| Compound | Symmetry | System | experiment | Functional | Remark | Formation enthalpy [eV] |
|---|---|---|---|---|---|---|
| NbAlN₂ | No. 164 | neutral Nb vacancy, (0001) biaxial strain ε = +2.4% (indexed on the ordered crystal's axes), 36 atoms per cell, elemental reference states | - | PET-OMAD-S (machine-learned potential) | - | 2.39 |
| Mg₇La | No. 123 | neutral Mg vacancy (site 2 of 4), in-plane strain: +2% biaxial, plane: (001), cell size: 64 atoms, μ_La at the La-rich limit | - | r²SCAN | doubtful: it includes the strain energy of another functional's geometry | 1.81 |
| MgZn3Te4 | I-42m | neutral Zn vacancy (site 2 of 2), 32-atom cell, from the pure elements | - | GGA-PBEsol | - | 2.43 |
| Li₂AgSn | No. 225 | neutral Li on the Sn site, 32-atom cell, chemical potentials of the pure elements | - | GGA-PBEsol | - | 0.49 |
| Mg3ZnS2Te2 | Cmm2 | neutral S interstitial, 32-atom cell, from the pure elements | - | GGA-PBEsol | - | 0.13 |
| MoGeSi | No. 107 | neutral Mo vacancy, 27-atom cell, chemical potentials of the pure elements | - | PET-OMAD-S (machine-learned potential) | - | 3.16 |
| ordered GaP₀.₅Sb₀.₅ | No. 156 | neutral Ga vacancy (next to 3 P and 1 Sb), 36-atom cell, chemical potentials of the pure elements | - | GGA-PBEsol | - | 2.12 |
| CaMgHf₂P₄ | No. 123 | neutral Ca on the Hf site, 64-atom cell, chemical potentials of the pure elements | - | PET-OMAD-S (machine-learned potential) | - | 0.85 |
| MoW₂S₆ | - | neutral S on the Mo site in a sheet, 36-atom cell, chemical potentials of the pure elements | - | PBE+rVV10L | doubtful: it includes the strain energy of another functional's geometry | 5.97 |
| ordered Sn₀.₁Si₀.₉ | No. 8 | neutral Sn on the Si site (site 6 of 9), 30-site supercell, μ_Si at the Si-rich limit | - | revTPSS | doubtful: it includes the strain energy of another functional's geometry | -0.33 |
| NbMoSe₄ | No. 164 | neutral Se vacancy (site 3 of 4), 36-atom cell, chemical potentials of the pure elements | - | PBE+D3(BJ) | - | 2.74 |
| α-Ti | P63/mmc | neutral Ti vacancy, 36-atom cell, from the pure elements | Ti (P63/mmc): vacancy formation energy = 1.27 eV | GGA-PBE | - | 2.09 |
| ScZnGaO₄ | No. 160 | neutral O vacancy (next to 1 Ga and 3 Sc), 28-atom cell, chemical potentials of the pure elements | - | DFT-LDA | - | 5.72 |
| SnMgO₂ | No. 11 | neutral native Sn interstitial, 32-atom cell, chemical potentials of the pure elements | - | GGA-PBEsol | - | 2.35 |
| cubic Rb₂TeBr₆ | - | neutral Br vacancy, 36-atom cell, chemical potentials of the pure elements | - | PBE+D3(BJ) | doubtful: it includes the strain energy of another functional's geometry | 2.00 |
| W₂SSeTe₂ | No. 156 | neutral interstitial H atom, 24-atom cell, chemical potentials of the pure elements | - | DFT-LDA | doubtful: it includes the strain energy of another functional's geometry | 0.88 |
| MgNiH₂ | No. 123 | neutral H vacancy, (001) biaxial strain ε = +1% (indexed on the ordered crystal's axes), 32 atoms per cell, elemental reference states | - | vdW-DF-cx | doubtful: it includes the strain energy of another functional's geometry | 0.24 |
| SnSi7 | P3m1 | neutral Si vacancy (site 7 of 7), 32-atom cell, Si-rich | - | GGA-PBEsol | - | 3.07 |
| Mg₃Cd₃S₄Se₂ | No. 8 | neutral S vacancy (site 4 of 4), 36-atom cell, chemical potentials of the pure elements | - | GGA-PBEsol | - | 2.49 |
| ScCu₂InO₄ | No. 10 | neutral In on the Cu site (site 2 of 2), 32-atom cell, chemical potentials of the pure elements | - | GGA-PBE | - | 0.51 |
| Ge3Si | P63mc | neutral Ge vacancy (next to 1 Ge and 3 Si), 32-atom cell, Ge-rich | - | DFT-LDA | doubtful | 2.30 |
| MgB₂TiO₆ | No. 148 | neutral Mg on the Ti site, 40-atom cell, chemical potentials of the pure elements | - | SCAN | doubtful: it includes the strain energy of another functional's geometry | 6.22 |
| AlGa₂N₃ | No. 44 | neutral Al vacancy, 30-atom cell, chemical potentials of the pure elements | - | DFT-LDA | doubtful: it includes the strain energy of another functional's geometry | 10.21 |
| RbAsF6 | R-3 | neutral O interstitial, 24-atom cell, from the pure elements | - | r²SCAN | - | 2.52 |
| PtSeTe | No. 156 | neutral Te on the Pt site, 27-atom cell, chemical potentials of the pure elements | - | GGA-PBEsol | - | 1.69 |
| YNbSi₄ | No. 38 | neutral Y vacancy, 30-atom cell, chemical potentials of the pure elements | - | GGA-PBE | doubtful: it includes the strain energy of another functional's geometry | 3.54 |
| beta-SiC | - | neutral interstitial H atom, 54-site supercell, μ_C at the C-rich limit | - | PET-OMAD-S (machine-learned potential) | - | 1.57 |
| Hf2ZrSnO8 | Fmm2 | neutral Zr-on-Hf antisite, 24-atom cell, from the pure elements | - | r²SCAN | doubtful | 0.30 |
| wolframite InTaO4 | P2/c | neutral O vacancy (next to 1 In and 2 Ta), 24-atom cell, from the pure elements | - | GGA-PBE | - | 4.18 |
| B₃NP₂ | No. 44 | neutral interstitial O atom, 30-atom cell, chemical potentials of the pure elements | - | MACE-MPA-0 (machine-learned potential) | - | -0.33 |
| MgCdZn₃Se₅ | No. 44 | neutral Se vacancy (site 5 of 5), 30-atom cell, chemical potentials of the pure elements | - | GGA-PBEsol | - | 3.31 |
| SnSi₅C₆ | No. 156 | neutral Si vacancy (site 5 of 5), 36-atom cell, chemical potentials of the pure elements | - | rSCAN | doubtful: it includes the strain energy of another functional's geometry | 7.27 |